Cs2Pt3Se4 (space group Fmmm)
functional: DFT-LDA
calculated electronic band gap: 1.16 eV

RhAg2Ga (space group P4/mmm)
functional: GGA-PBEsol
B0: 157 GPa

RbK2TlBr4 (space group P2/m), (001) plane strained biaxially by +1.2%
functional: GLLB-SC
calculated electronic band gap: 6.49 eV

NaInPbO4 (space group I-4)
functional: SCAN0
calculated direct band gap: 3.381 eV

CsLaSSe (space group R3m)
functional: GGA-PBEsol
B0: 37 GPa

MgCd2ZnSe4 (space group R3m)
functional: r2SCAN+D3(BJ)
average electron effective mass: 0.13 m_0

LaPtGeN (space group P4/nmm)
functional: TM
formation enthalpy: -1.01 eV atom⁻¹

Cu2Sb-type MnAlGe (space group P4/nmm), (110) plane strained biaxially by -1%
functional: r2SCAN+rVV10
magnetization M: 0.77 μB per atom
measured: unstrained MnAlGe (Cu2Sb type, P4/nmm): saturation moment per atom 0.567 μB (spontaneous moment)

MgMoS4 (space group P2/c)
functional: r²SCAN
average distance from the S site to its first coordination shell: 2.425 angstrom

Cd4SSeTe2 (space group R3m), +0.5% biaxial strain in the (0001) plane
functional: DFT-LDA
V/N: 29.7 Å³/atom

HfTe2 (space group P63mc), at 1.5 GPa
functional: HSE06+D3(BJ)
calculated electronic band gap: 0.00 eV

BaGeAs2O8 (space group C2/m)
functional: M06-2X
calculated electronic band gap: 8.58 eV

InPSSe3 (space group P1)
functional: r²SCAN
mass per unit volume: 4.118 g/cm^3
avg. NN distance rNN: 2.209 angstrom
cell length a: 5.924 angstrom
b: 6.007 angstrom
length of lattice vector c: 6.274 angstrom
mean distance d_avg of the 4 nearest atoms from the In site: 2.596 angstrom

PbSnO3 (space group Cmcm)
functional: GGA-PBEsol
lowest Γ-point phonon frequency excluding acoustic modes (imaginary reported as negative): 47.82 cm-1

BaFI (space group P-6m2)
functional: DFT-LDA
calculated direct band gap: 3.369 eV

BaSrRh4Ge2As2 (space group Amm2)
functional: HSE
B0: 76 GPa